First-principles data

V(Pt)^× (next to 3 Ga) in hexagonal GaPt2Mg4Si (space group P-6m2) (32-atom supercell, referenced to the pure elements) was studied in revTPSS (remark: doubtful: it includes the strain energy of another functional's geometry), where its energy of formation equals 3.7 eV.

Within BEEF-vdW, C(i)^× in tetragonal W3V2Ta (space group P4/mmm) (24 atoms per supercell) is found to have a DOS near EF (about ±0.4 eV) of 0.689 states/eV per atom.

the (0001) rhombohedral Zn4CuAu2 surface (space group R-3m) (t_film = 6.8 Å) was studied in r²SCAN (remark: doubtful), where its DOS near EF (about ±0.2 eV) equals 0.266 states/eV per atom.

Within GGA-PBEsol, P(As) (site 2 of 3) in tetragonal Cu3MnSr2As4 (space group P-4m2) (1 out of 16) (remark: not the ground state) is found to have an energy of substitution of -0.1 eV.

orthorhombic AlInAsSb (space group Pmn21) was studied in r²SCAN, where its unit cell dimension a equals 4.340 Å, its lattice parameter b equals 7.450 Å and its unit-cell parameter c equals 7.130 Å.

V(Ga)^× (5-fold site) in tetragonal Ga3ZnAu4Y2 (space group P-4m2) (30-atom supercell, referenced to the pure elements) was studied in HSE (remark: doubtful: it includes the strain energy of another functional's geometry), where its energy of formation equals 1.1 eV.

Sc4TeS (space group Imma) was studied in GGA-PBEsol (remark: doubtful: the cell and its end members may not have kept one structure), where its energy relative to the composition-weighted average of Sc2S and Sc2Te in their P4/nmm forms equals 98.35 meV per atom.

Within r²SCAN, the (010) monoclinic Bi2AgS3F surface (space group P21/m) (t_film = 3.9 Å) is found to have an E_vac − E_CBM of 3.7 eV.

Within GGA-PBEsol, the (001) monoclinic Al3Ga2Mg2 surface (space group C2/m) (t_film = 13.3 Å) is found to have a γ_surf of 0.8 J m-2.

monoclinic VHfO4 (space group P21/c) was studied in r²SCAN, where its unit cell dimension a equals 4.880 Å, its lattice parameter b equals 5.221 Å, its unit-cell parameter c equals 10.05 Å, its mass density equals 7.638 g cm⁻³, its mean NN distance equals 1.921 Å and its lattice parameter β (conventional cell) equals 94.50 deg.

Ba(Sr) in rhombohedral Al9CaSr2 (space group R-3m) (1 out of 8) was studied in r2SCAN+SOC, where its energy of substitution equals 0.3 eV.

Cd substituting for In (next to 6 Pd) in Y2PtPd3In2 (space group P3m1) (1 in 8) was studied in N12, where its DOS near EF (about ±0.4 eV) equals 0.546 states/eV per atom.

NbMoCo5Pt (space group P1) was studied in GGA-PBEsol, where its DOS near EF (about ±0.4 eV) equals 0.848 states/eV per atom, its spin polarization near the Fermi level equals -8.79 % and its largest atomic spin magnetic moment equals 0.530 μB.

Within HSE, a (010) slab of Ga2Nb3Ti (film thickness ~13 Å, plane indexed on the ordered lattice, Zn replacing the outermost Ga atoms) is found to have a DOS near EF (about ±0.2 eV) of 0.606 states/eV per atom.

Within SevenNet-0 (machine-learned potential), V(Li)^× in cubic MnCu3LiS4 (space group P-43m) (36-atom supercell, referenced to the pure elements) is found to have an energy of formation of 1.8 eV.

hexagonal AuZr4N3 (space group P63/mmc) was studied in HSE, where its DOS near EF (about ±0.4 eV) equals 0.307 states/eV per atom.